With r2SCAN ΔSCF on HSE06 geometries, we obtain for a Si atom (bonded to 3 Si at 2.35 to 2.49 Å; 2.0 Å from the defect's centre; 7.8 Å into the Si from the interface) at a Si vacancy (charge 0; 8.8 Å into the Si from the interface) in a stack of Si(001)–SiO2 interface model 3 (remark: atoms' shifts narrowly missed their lab check; one small model of the interface; the frozen core made Si's shifts 12% too large in test molecules; not converged with the cell's size) a Si 2p BE shift (zero at the mean line inside defect-free Si) of -0.05 eV.